DFT results

* wolframite-type MgMoO4, (110) surface plane, t_film = 3.6 Å: GGA-PBEsol electron affinity χ 3.35 eV